InGaZnO4 with an amorphous structure, Zn atom (bonded to 4 O; 2.98 Å from the defect) at an O vacancy holding one H (charge +1; as H on metal; the missing O was bonded to 1 In, 1 Ga and 1 Zn; nearest metals Ga at 1.7 Å, Zn at 2.1 Å, In at 2.3 Å, Zn at 2.8 Å and Zn at 3.0 Å) by HSE06 on r²SCAN geometries (remark: such values missed their lab check; a learned potential made the glass) => ⁶⁷Zn C_Q 33.6 MHz